- monoclinic HfO2 (P21/c), S on O's site next to a vacancy of Hf, charge -1, spin 1/2, on the O site with 3 Hf at a mean 2.08 Å, about C1 symmetry, nucleus: S with 1 O at 1.61 Å and 2 Hf at 2.77 to 3.30 Å, part of the defect and with the most spin: PBEsol on HSE06 geometries (remark: this charge is never the stable one; the isotropic part lacks core polarization) isotropic component of the sulfur-33 hyperfine interaction 27.2 MHz, dipolar part T of the ³³S hyperfine tensor (A∥ = A_iso + 2T) 64.5 MHz